Computed values

FeNi₈ intermetallic in C2/m by r²SCAN => net spin moment 0.97 μB/atom
Ag1 Cd1 Hg1 In1 S4 in I-4 by r²SCAN+rVV10 => net spin moment 0.00 μB/atom
Al1 B3 O6 in Pnma by r²SCAN => net spin moment 0.00 μB/atom
Cu2Be3O4 in R-3m by r²SCAN+U => net spin moment 0.00 μB/atom
In4 N2 O11 in C2/c by r²SCAN+rVV10 => net spin moment 0.00 μB/atom
Sc₂TlC (scandium thallium carbide) in P6₃/mmc by GGA-PBEsol => net spin moment 0.00 μB/atom
FeNi₂B₃ (iron nickel boride) in Cmcm by r²SCAN => net spin moment 0.00 μB/atom
I1 O1 Tm1 in P4/nmm by r²SCAN+rVV10 (remark: 4f moments left out) => net spin moment 0.00 μB/atom